Simulation summary

[PBE] chalcopyrite BCuSe2: volume = 17 Å³ per atom
[r2SCAN+rVV10] Na2Pb2S3 in C2/c: volume = 27 Å³ per atom
[r2SCAN] BeSi3U4 in Pm: computed band gap = 0.0 eV
[r2SCAN+U] manganese(II) chloride (MnCl2) in I-42d: largest altermagnetic splitting = 0.10 eV, lead of the best altermagnetic order over the best other = 21.6 meV per magnetic atom
[PBE] Rh2MnSi in Fm-3m, transition: Curie: energy of disordered spins above the order = 68 meV per spin, share of their size that disordered spins keep = 100 %, change of pressure as the spins disorder = -0.3 GPa
[PBE] manganese selenide (MnSe) in R3m: largest atomic moment = 3.94 μB, magnetisation = 0.46 T, size of the spin polarisation at Fermi level = 4 %, lead of parallel spins over the best other order = -177 meV per magnetic atom
[r2SCAN] germanium diphosphide (GeP2) in P-421m: formation energy = 0.0 eV per atom
[r2SCAN+rVV10] BrF5RuTl in P21/m: formation energy = -1.8 eV per atom